rutile HfO2, neutral point defect v_Hf, 24-atom cell / r²SCAN / mean outward shift of the defect site's first shell of neighbours: 0.167 Å / largest shift of a host atom: 0.175 Å
anti-CdI2-type Ti2O / DFT-LDA (remark: doubtful: it includes the strain energy of another functional's geometry) / formation energy: -2.08 eV/atom
PbSnS2 in No. 166, (11-20) surface plane, 4.2 Å film / DFT-LDA (remark: doubtful: it includes the strain energy of another functional's geometry) / surface energy: 0.39 J/m2
HfZrN2 in No. 129, point defect P_N (next to 1 Hf and 5 Zr), 1 in 16 / GGA-PBE / density of states within about 0.4 eV of the Fermi level: 0.310 states/eV per atom
NaNbSeS in No. 187, (11-20) surface plane, 6.8 Å film / DFT-LDA / electron affinity: 3.62 eV
beta-Sn in I41/amd, (100) surface, 14.8 Å film / GGA-PBE / surface energy: 0.42 J/m2; vs measured: Sn (I41/amd): mean surface energy = 0.685 J/m² (in Sn vapour, wire stretching)
scrutinyite (PbO2), neutral point defect v_Pb, 24-atom cell, Pb-rich / r²SCAN / formation energy: 9.69 eV
TaNiSi2 in No. 31, (100) surface plane, 4.1 Å film / MACE-MPA-0 (machine-learned potential) / surface energy: 1.43 J/m2
HfSSe in No. 11, two-dimensional (2D) nanosheet, 1 layer / PET-OMat-S+D3(BJ) (machine-learned potential) / formation energy: -1.43 eV/atom
NiFe in No. 129, (110) surface plane, 3.5 Å film / DFT-LDA (remark: doubtful: it includes the strain energy of another functional's geometry) / surface energy: 3.14 J/m2
ZrTaIr2Si2 in No. 31, (100) surface plane, 5.8 Å film / r²SCAN / calculated band gap: 0.00 eV
InGa4P3As2 in No. 8, neutral point defect In_Ga (site 2 of 4), 30-atom cell, from the pure elements / GGA-PBEsol (remark: doubtful: it includes the strain energy of another functional's geometry) / formation energy: 0.20 eV
Cd2HfZrO6 in R3, neutral O vacancy (4-fold site), 30-atom cell, from the pure elements / GGA-PBE / formation energy: 3.22 eV
PtPdTe4 in No. 12, (010) surface plane, 4.0 Å film / DFT-LDA / work function: 4.41 eV
rock-salt HfN, neutral point defect v_N, 32-atom cell / TPSS / density of states within about 0.4 eV of the Fermi level: 0.319 states/eV per atom
zinc-blende CdSe, neutral point defect v_Cd, 32-atom cell / GGA-PBE / mean outward shift of the defect site's first shell of neighbours: -0.170 Å / largest shift of a host atom: 0.170 Å
ZrRuV in P-62m / PET-MAD-S 1.6 (machine-learned potential) / elastic constant C44: 30.54 GPa / highest zone-centre vibration of the computed cell: 270.9 cm⁻¹
CoCu in P-6m2, (11-20) surface, 6.2 Å film / GGA-PBEsol / work function: 4.23 eV
TaNbP2 in No. 44, (100) surface plane, 9.9 Å film / HSE / calculated band gap: 0.00 eV
Mg2TiGeO6 in No. 146 / SevenNet-0 (machine-learned potential) / transverse speed of sound in a polycrystal: 4.208 km/s / elastic Debye temperature: 642.2 K
InGa2Al3N6 in No. 156, point defect Sn_Ga (site 2 of 2), 1 in 6 / DFT-LDA (remark: doubtful: it includes the strain energy of another functional's geometry) / substitution energy: 2.96 eV
BN in Fmm2, sheet, 3 layers / optB88-vdW / electron affinity: 2.02 eV; vs measured: BN (cubic, F-43m): electron affinity = -0.3 eV
GeAsSe in No. 52, two-dimensional (2D) nanosheet, 3 layers / revPBE+D3(BJ) / electron affinity: 3.72 eV
ZrSiO4 in I41/amd, (110) surface, 4.7 Å film / PBE0@PBE / calculated band gap: 6.67 eV; vs measured: bulk ZrSiO4 (body-centred tetragonal, I41/amd): band gap = 6.5 eV (approximate)